DFT results

compound; space group; functional; result
cubic RuTeSe; P213; HSE; "calculated smallest direct band-gap energy Eg,dir 1.36 eV; calculated energy gap including spin-orbit interaction 1.12 eV; calculated min. direct gap (incl. SOC) 1.31 eV"
trigonal CoRhAsO6; P-31c; HSE; calculated smallest direct band-gap energy Eg,dir 0.55 eV
orthorhombic yttrium zinc indium selenide (YZnInSe3); Cmcm; HSE; "calculated smallest direct band-gap energy Eg,dir 2.19 eV; calculated energy gap including spin-orbit interaction 2.16 eV"
cubic barium lanthanum iridium oxide (Ba2LaIrO6); Fm-3m; HSE; calculated smallest direct band-gap energy Eg,dir 1.31 eV